Computed values

When an In–Ca defect pair (InGa–CaGa) in GaN (charge +1, spin 1, about Cs symmetry, nucleus: Ga with 4 N at 1.91 to 1.99 Å, 1.99 Å from the atom with the most spin, mean of 2 alike) is calculated with HSE06 (remark: the isotropic part lacks core polarization), the principal ⁶⁹Ga hyperfine value (smallest in size) is -39.6 MHz, the principal ⁶⁹Ga hyperfine value (middle in size) is -41.6 MHz and the principal ⁶⁹Ga hyperfine value (largest in size) is -43.3 MHz.
When a Pt-on-Ga substitution (PtGa) in monoclinic Ga2O3 (charge 0, spin 1/2, on the Ga site with 6 O at a mean 2.00 Å, about C1 symmetry, nucleus: Ga with 6 O at 1.94 to 2.06 Å, 3.1 Å from the atom with the most spin) is calculated with HSE06 (remark: the isotropic part lacks core polarization), the principal ⁶⁹Ga hyperfine value (smallest in size) is -14.2 MHz, the principal ⁶⁹Ga hyperfine value (middle in size) is -15.4 MHz and the principal ⁶⁹Ga hyperfine value (largest in size) is -15.8 MHz.